clean Si(001)-(2×1) under +1.5% biaxial strain, reaction C (adatom) + Si (top layer) → C (top layer) + Si (adatom) (an adatom's exchange into the top layer), lateral cell area of 2.44 nm² | transition-state theory on rev-vdW-DF2//r²SCAN+rVV10 (remark: not checked against measurements; a bare dimer is flat rather than buckled in some state; on this stretched face a flat dimer may be lower) | log10 of the rate constant in s⁻¹ from the start of the path at 400 °C 7.0 | log10 of the rate constant in s⁻¹ from the start of the path at 600 °C 8.4 | log10 of the rate constant in s⁻¹ from the start of the path at 800 °C 9.3 | log10 of the rate constant in s⁻¹ from the start of the path at 1000 °C 9.9
α-cristobalite SiO2(101) with 4.9 single silanols per nm², reaction O-AlMe(OiPr)* + H2O + H2O → O-Al(OH)(OiPr)* + CH4 + H2O (co-reactant's ligand exchange; following O-H* + AlMe2(OiPr) → O-AlMe(OiPr)* + CH4; the grafted Al is bonded to one O and one OH of the surface), 1.63 nm² cell | transition-state theory on ωB97M-V//r²SCAN+rVV10 with a CCSD(T) cluster correction (remark: r2SCAN+rVV10 missed its lab check on barriers) | log10[k(100 °C)/s⁻¹], starting from the adsorbed state -4.7 | log10[k(200 °C)/s⁻¹], starting from the adsorbed state -1.1 | log10[k(300 °C)/s⁻¹], starting from the adsorbed state 1.2 | log10[k(400 °C)/s⁻¹], starting from the adsorbed state 2.8
Si(001)-(2×1):H with a single Ge atom directly beneath the reaction site, reaction H* + H* → H2(g) (recombinative desorption) at neighbouring atoms of two dimers in one row (Si-H and Si-H), lateral cell area of 2.36 nm² | transition-state theory on HSE06-D3(BJ)//r²SCAN+rVV10 (remark: r2SCAN+rVV10 missed its lab check on barriers) | log10 of k in 1/s for the activated step at a temperature of 400 °C -2.8 | log10 of k in 1/s for the activated step at a temperature of 600 °C 1.1 | log10 of k in 1/s for the activated step at a temperature of 800 °C 3.6 | log10 of k in 1/s for the activated step at a temperature of 1000 °C 5.3
clean AlN(101̄0) surface, reaction AlCl3(g) → AlCl2* + Cl* (dissociative adsorption; AlCl2 goes to the N atom and Cl to the Al atom) at two bonded surface atoms (bare Al and bare N), lateral cell area of 1.23 nm² | transition-state theory on r²SCAN+rVV10 (remark: this method missed its lab check on barriers) | log10[k(1100 °C)/s⁻¹], starting from the adsorbed state 11.6 | log10[k(1350 °C)/s⁻¹], starting from the adsorbed state 11.7 | log10[k(1600 °C)/s⁻¹], starting from the adsorbed state 11.8
Si(111), with one H on each top Si atom, reaction Si-H* + BCl3 → Si-BCl2* + HCl (ligand exchange on a hydrogen-ended surface), 1.15 nm² cell | transition-state theory on rev-vdW-DF2//r²SCAN+rVV10 (remark: not checked against measurements) | base-10 log of the elementary-step rate constant, in s⁻¹, from the adsorbed initial state at 300 °C -0.1 | base-10 log of the elementary-step rate constant, in s⁻¹, from the adsorbed initial state at 400 °C 1.7
otherwise clean Si(001)-2×1 with one Ga atom substituted at the nearest equivalent top-layer site that is not bonded to the site, reaction Cl* + H* → HCl(g) (recombinative desorption) at neighbouring atoms of two dimers in one row (Si-Cl and Si-H), lateral cell area of 2.36 nm² | transition-state theory on rev-vdW-DF2//r²SCAN+rVV10 (remark: r2SCAN+rVV10 missed its lab check on barriers; the products lie above the transition state; the saddle may be that of another motion) | log10 of k in 1/s for the activated step at a temperature of 400 °C -1.0 | log10 of k in 1/s for the activated step at a temperature of 600 °C 2.7 | log10 of k in 1/s for the activated step at a temperature of 800 °C 5.0 | log10 of k in 1/s for the activated step at a temperature of 1000 °C 6.5
hydroxylated rutile SnO2(110), with 4.7 terminal OH and 4.7 bridging OH per nm², reaction O-H* + HfCl4 → O-HfCl3* + HCl (first ligand exchange), 1.29 nm² cell | transition-state theory on HSE06-D3(BJ)//r²SCAN+rVV10 (remark: r2SCAN+rVV10 missed its lab check on barriers; a higher saddle may lie on the way; a more strongly bound state lies off this path; sensitive to the slab's thickness; the products lie above the transition state) | log10[k(100 °C)/s⁻¹], starting from the adsorbed state 3.5 | log10[k(200 °C)/s⁻¹], starting from the adsorbed state 5.3 | log10[k(300 °C)/s⁻¹], starting from the adsorbed state 6.4 | log10[k(400 °C)/s⁻¹], starting from the adsorbed state 7.3
clean Si(001)-(2×1) with one subsurface P atom just below the reaction site, reaction GeH4(g) → GeH3* + H* (dissociative adsorption) at the two atoms of one dimer (bare Si and bare Si), lateral cell area of 2.36 nm² | transition-state theory on r²SCAN+rVV10 (remark: this method missed its lab check on barriers) | log10[k(800 °C)/s⁻¹], starting from the adsorbed state 10.8 | log10[k(1000 °C)/s⁻¹], starting from the adsorbed state 11.0
otherwise clean Ge(001)-2×1 at ε∥ = −1.5%, reaction SiH2* → SiH* + H* (decomposition of an adsorbed fragment; the group's H moves to a surface Ge atom that is two bonds from its site) bridging the two atoms of one dimer (Ge and Ge), lateral cell area of 2.48 nm² | transition-state theory on HSE06-D3(BJ)//r²SCAN+rVV10 (remark: r2SCAN+rVV10 missed its lab check on barriers) | log10 of k in 1/s for the activated step at a temperature of 300 °C 0.7 | log10 of k in 1/s for the activated step at a temperature of 400 °C 2.5 | log10 of k in 1/s for the activated step at a temperature of 500 °C 3.9
Si₃N₄ (amorphous, surface NH₂: 4.3 nm⁻², surface NH: 4.3 nm⁻²), etch step (*N)2(*NH)Si(NH2) + HF(g) + HF(g) → (*N)(*NH)SiF(NH2) + *NH + HF(g) (HF breaking the Si-N back bond (to *N), with a second HF as the proton's relay), reacting Si initially has N nearest neighbors at 1.71, 1.71, 1.81 and 1.85 Å and loses its bond to the one at 1.81 Å, 1.16 nm² cell | transition-state theory on rev-vdW-DF2//r²SCAN+rVV10 (remark: r2SCAN+rVV10 missed its lab check on barriers; a higher saddle may lie on the way; a lower adsorbed state, with the proton already passed, may exist; a proton is already shared or passed in the adsorbed state; its edge-sharing tetrahedra may be unusually reactive; one patch of a glass that a learned potential made; one site of one small amorphous model; the surface is metastable, as it has a lower form) | log base 10 of the per-second reaction rate constant of the adsorbed species at 25 °C -14.7 | log base 10 of the per-second reaction rate constant of the adsorbed species at 250 °C -3.0 | log base 10 of the per-second reaction rate constant of the adsorbed species at 600 °C 3.2
hydroxylated MgO(111) at a bridging OH density of 13.1 nm⁻², reaction OH* + aniline → NHPh* + H2O (surface group's replacement), lateral cell area of 0.91 nm² | transition-state theory on rev-vdW-DF2//r²SCAN+rVV10 (remark: not checked against measurements; a lower path may exist; the product isn't quite the equation's) | log10[k(100 °C)/s⁻¹], starting from the adsorbed state -19.1 | log10[k(200 °C)/s⁻¹], starting from the adsorbed state -12.5 | log10[k(300 °C)/s⁻¹], starting from the adsorbed state -8.1 | log10[k(400 °C)/s⁻¹], starting from the adsorbed state -5.1
aminated m-HfO₂(001) with 3.8 bridging NH₂ and 3.8 bridging OH per nm², etch step *Hf + *NH2 + HF(g) + NH3(g) → *Hf-F + NH3(g) + NH3(g) (HF turning NH2 into NH3, with NH3 as the proton's relay), A = 1.06 nm² per surface cell | transition-state theory on HSE06-D3(BJ)//r²SCAN+rVV10 (remark: not checked against measurements; a lower path may exist; the products lie above the transition state; the surface is metastable, as it has a lower form) | log10 of the kinetic constant in s⁻¹ for the adsorbed molecule passing over the barrier at 25 °C 10.8 | log10 of the kinetic constant in s⁻¹ for the adsorbed molecule passing over the barrier at 250 °C 11.5 | log10 of the kinetic constant in s⁻¹ for the adsorbed molecule passing over the barrier at 600 °C 11.8